compound & system & functional & remark & infrared intensity per cell for polarization perpendicular to the surface [km/mol] \\
\hline
SiO$_{2}$(101) (α-cristobalite, 4.9 single silanols/nm²) & band of the Si-O stretch of OH bonded to Si (mixed with the bend of OH bonded to Si; motion of the slab's own bonds; the lower in wavenumber of 2 such; one mode per cell) at the reacting site after the step Zr-O-H* + HfCl4 → Zr-O-HfCl3* + HCl (earlier: ZrCl4 binds at O-H and loses Cl as HCl, then H2O replaces the grafted group's Cl with OH, releasing HCl (three times)), 1.6 nm² surface cell & rev-vdW-DF2 & not checked against measurements; the product may have lower forms & 0.0 \\